DFT results

A neutral native niobium interstitial (Nbᵢ) in NbTi₂Si₂C₅ (P3m1) (pure-element reservoirs, 30-atom supercell) was studied in r²SCAN (remark: doubtful: the cells may differ in a second way, such as a distortion that only some of them made, so their differences needn't come from the stated change), where its E_f equals -0.5 eV. Within PET-OMat-S (machine-learned potential), the neutral tungsten vacancy (V_W) in WMoGe₄ (Cmmm) (pure-element reservoirs, 36-atom supercell) is found to have an E_f of 1.7 eV. Neutral hydrogen in an interstitial position (Hᵢ) in Mg₅NiO₆ (C2/m) (pure-element reservoirs, 36-atom supercell) was studied in WC (remark: doubtful: it includes the strain energy of another functional's geometry), where its E_f equals 1.4 eV. Within HSE, the neutral tantalum vacancy (V_Ta) in TiTaNb₆ (Amm2) (pure-element reservoirs, 32-atom supercell) (remark: doubtful: it includes the strain energy of another functional's geometry) is found to have an E_f of 2.6 eV. Within PET-OMAD-S (machine-learned potential), a neutral P-on-Ge antisite in Ca2GeP2 (Cmc21) (30-atom cell, from the pure elements) is found to have an E_f of 0.2 eV. Within HSE, a neutral O interstitial in Ca2Zn2In (P4/mbm) (30-atom cell, from the pure elements) (remark: doubtful: it includes the strain energy of another functional's geometry) is found to have an E_f of -3.3 eV. Neutral lithium in an interstitial position (Liᵢ) in Zn₇Se₅Te₂ (R3m) (pure-element reservoirs, 42-atom supercell) was studied in HSE (remark: doubtful: it includes the strain energy of another functional's geometry), where its E_f equals 0.8 eV. A neutral Ni vacancy in 2H-AgNiO2 (P63/mmc) (32-atom cell, from the pure elements) was studied in r²SCAN (remark: doubtful: the cells may differ in a second way, such as a distortion that only some of them made, so their differences needn't come from the stated change), where its E_f equals 4.4 eV. Within PET-OMat-S (machine-learned potential), a neutral Ti vacancy (site 6 of 6) in Ti6PtNiSi8 (Pm) (32-atom cell, from the pure elements) is found to have an E_f of 1.9 eV. A neutral bismuth antisite on the silver site (Bi_Ag) in SrAg₂BiF₈ (P1̄) (pure-element reservoirs, 36-atom supercell) was studied in r²SCAN, where its E_f equals -5.2 eV. Within r²SCAN, a neutral F vacancy in FrRuF6 (R-3m) (24-atom cell, from the pure elements) is found to have an E_f of 3.8 eV. The neutral manganese vacancy (V_Mn) (site 2 of 2) in Mn₆IrCo (P6̄m2) (pure-element reservoirs, 24-atom supercell) was studied in optB88-vdW (remark: doubtful: it includes the strain energy of another functional's geometry), where its E_f equals 2.3 eV. Within rMS-RPBEl, a neutral O interstitial in HfNb2B4 (Immm) (35-atom cell, from the pure elements) (remark: doubtful: it includes the strain energy of another functional's geometry) is found to have an E_f of 0.6 eV. Within HSE, the neutral platinum vacancy (V_Pt) (6-fold site) in ThPtAl (P31m) (pure-element reservoirs, 54-atom supercell) (remark: doubtful: it includes the strain energy of another functional's geometry) is found to have an E_f of 4.9 eV. The neutral molybdenum vacancy (V_Mo) in HfZrMoRh (P4mm) (pure-element reservoirs, 32-atom supercell) was studied in r2SCAN+SOC (remark: doubtful: it includes the strain energy of another functional's geometry), where its E_f equals 2.0 eV. Within PET-OMat-S (machine-learned potential), a neutral aluminum antisite on the cobalt site (Al_Co) in CoAl₅ (I4/mcm) (supercell of 24 atoms, under cobalt-rich conditions) is found to have an E_f of 3.3 eV. A neutral Zr vacancy in TaZrS4 (P2/m) (24-atom cell, from the pure elements) was studied in r2SCAN+D3(BJ), where its E_f equals 5.0 eV. A neutral native gallium interstitial (Gaᵢ) in SrGa₂B₂O₇ (Cmcm) (pure-element reservoirs, 48-atom supercell) was studied in HSE, where its E_f equals 4.9 eV. The neutral rhodium vacancy (V_Rh) in Ru₃Rh₂CoAl₆ (Immm) (pure-element reservoirs, 24-atom supercell) was studied in HSE (remark: doubtful: it includes the strain energy of another functional's geometry), where its E_f equals 3.7 eV. The neutral lanthanum vacancy (V_La) (8-fold site) in La₃YGa₄ (P4/mmm) (pure-element reservoirs, 32-atom supercell) was studied in GGA-PBEsol, where its E_f equals 2.1 eV. A neutral Sb vacancy (next to 2 Ba, 3 Ga and 1 Sn) in BaGaSnSb3 (P21/m) (24-atom cell, from the pure elements) was studied in GGA-PBEsol, where its E_f equals 1.3 eV. Within GGA-PBEsol, the neutral zinc vacancy (V_Zn) in Cs₂SnZn₂Te₄ (P1̄) (pure-element reservoirs, 27-atom supercell) is found to have an E_f of 1.1 eV. The neutral platinum vacancy (V_Pt) in NbCo₄Pt (F4̄3m) (pure-element reservoirs, 24-atom supercell) was studied in r2SCAN+rVV10 (remark: doubtful: it includes the strain energy of another functional's geometry), where its E_f equals 3.4 eV. Within BEEF-vdW, a neutral In vacancy (site 2 of 2) in Zn3In2Ge3N8 (Cmm2) (32-atom cell, from the pure elements) (remark: doubtful: it includes the strain energy of another functional's geometry) is found to have an E_f of 2.9 eV. Within vdW-DF2, the neutral cesium vacancy (V_Cs) in CsRbAgSb (P2₁/m) (pure-element reservoirs, 32-atom supercell) (remark: doubtful: it includes the strain energy of another functional's geometry) is found to have an E_f of 1.3 eV. Within r²SCAN, the neutral yttrium vacancy (V_Y) (4-fold site) in Y₄InS₂ (P2₁/m) (pure-element reservoirs, 28-atom supercell) is found to have an E_f of 2.3 eV. Within HSE06+D3(BJ), the neutral selenium vacancy (V_Se) (site 2 of 4) in SnPt₂S₂Se₄ (Cm) (pure-element reservoirs, 36-atom supercell) (remark: doubtful: it includes the strain energy of another functional's geometry) is found to have an E_f of 2.6 eV. Within WC, a neutral Pb vacancy (site 2 of 3) in Pb3CdSn3Te7 (P1) (28-atom cell, from the pure elements) (remark: doubtful: it includes the strain energy of another functional's geometry) is found to have an E_f of 1.5 eV. Within r²SCAN, the neutral germanium vacancy (V_Ge) (next to 5 Ge, 2 Nb and 3 Ti) in TiNb₂Ge₆ (C222) (pure-element reservoirs, 36-atom supercell) is found to have an E_f of 1.8 eV. Within r2SCAN-L, a neutral native selenium interstitial (Seᵢ) in Se (P2₁2₁2₁) (pure-element reservoirs, 32-atom supercell) (remark: doubtful: it includes the strain energy of another functional's geometry) is found to have an E_f of 0.3 eV. Within r2SCAN+D4, neutral nitrogen in an interstitial position (Nᵢ) in Au₂AgTe₄ (C2/c) (pure-element reservoirs, 28-atom supercell) (remark: doubtful: it includes the strain energy of another functional's geometry) is found to have an E_f of 2.1 eV. A neutral mercury antisite on the chlorine site (Hg_Cl) (site 2 of 3) in Hg₂AsCl₂ (C2/m) (pure-element reservoirs, 40-atom supercell) was studied in r2SCAN+D3(BJ)-ATM, where its E_f equals 2.2 eV.